r2SCAN gives Ca3 Mn1 Ni1 O6 in #167 (remark: not the ground state) a strong optical absorption onset E_onset at 10 μm⁻¹ of 3.308 eV, a reflectance at 589 nm of 17.50 %, a 589 nm refractive index of 2.438, an extinction coefficient κ (λ = 589 nm) of 0.004, a 193 nm refractive index of 2.010 and an extinction coefficient κ (λ = 193 nm) of 0.870. r2SCAN+rVV10 predicts that Ga2 Hf2 W1 in #127 has an electronic density of states near the Fermi level (within about 0.2 eV) of 0.467 states/eV per atom.